DFT results

compound & symmetry & system & theory & substitution energy [eV] \\
\hline
ScTe & #194 & substitutional chlorine impurity at the tellurium site (site 2 of 2), 1 in 16 & MS0 & 0.4 \\
Sn5S6Se4 & Cm & Al substituting for Sn (next to 6 S), 1 in 10 & r²SCAN+D3(BJ) & -0.5 \\
Ba3Ta4O12 & Im-3m & Nb substituting for Ta, 1 in 8 & HSE06 hybrid DFT & 0.3 \\
Sc$_6$CrTe$_2$ & #189 & substitutional sulfur impurity at the tellurium site, 1 in 6 & PET-OMAD-S (machine-learned potential) & -0.6 \\